Simulation summary

Ni<sub>3</sub>CoBaO<sub>8</sub> (R-3m, rhombohedral), same cell size and shape as CaCoNi<sub>3</sub>O<sub>8</sub> | HSE06 | N(E) within ~0.4 eV of E<sub>F</sub> 0.199 states/eV per atom | spin polarization around the Fermi energy 100 % | max. atomic spin moment m<sub>s</sub> 0.458 μB
SnCo<sub>6</sub>TeSe (I4mm, tetragonal), spin-restricted | GGA-PBEsol | N(E) within ~0.4 eV of E<sub>F</sub> 1.420 states/eV per atom | ΔE vs. the FM-initialized calculation 18.72 meV per Co atom
Fe<sub>2</sub>YbGe<sub>2</sub> (I4/mmm, tetragonal), ferromagnetic (001) planes stacked antiferromagnetically | BLYP (remark: doubtful) | N(E) within ~0.4 eV of E<sub>F</sub> 0.798 states/eV per atom
Sr3Fe2SnO9 (P-3m1) | r²SCAN | N(E) within ~0.4 eV of E<sub>F</sub> 0.088 states/eV per atom | spin polarization around the Fermi energy 75.45 % | max. atomic spin moment m<sub>s</sub> 3.413 μB